Ge-substituted Pca2₁ ZrO2, 6.25% of cation sites, (001) film at -1% biaxial strain, one quasi-random Zr30Ge2O64 cell | r2SCAN+rVV10 | average transverse effective charge Z*T of Ge: 4.47 e | average transverse effective charge Z*T of Zr: 5.36 e | average transverse effective charge Z*T of O: -2.65 e
Ge-doped m-Hf0.5Zr0.5O2 (P21/c), 6.25 cat% Ge, clamped to the polar phase's (001) plane at +3% biaxial strain, in its own lowest orientation, one quasi-random Hf15Zr15Ge2O64 cell | r2SCAN+rVV10 | average transverse effective charge Z*T of Ge: 4.37 e | average transverse effective charge Z*T of Hf: 5.13 e | average transverse effective charge Z*T of Zr: 5.23 e | average transverse effective charge Z*T of O: -2.57 e
polar orthorhombic (Pca21) ZrO2 with Ge on 6.25% of the cation sites, stress-free, one quasi-random Zr30Ge2O64 cell | r2SCAN+rVV10 | average transverse effective charge Z*T of Ge: 4.45 e | average transverse effective charge Z*T of Zr: 5.36 e | average transverse effective charge Z*T of O: -2.65 e